First-principles data

At the PBE level, hcp silver shows a near-Fermi-level density of states (DOS, window half-width ≈ 0.2 eV) of 0.295 states/eV per atom and a Fermi velocity averaged over the Fermi surface of 13.01 10⁵ m/s.